CaTi₂Rh₃ intermetallic (P4/mmm) was studied in DFT (r2SCAN), where its net magnetic moment μ equals 0.0 μB per atom.